We ran B3LYP-D4/C-PCM with no outer waters on aqueous [BF4]⁻ (tetrahedral, singlet) and found that its bond length from B to F is 1.411 Å.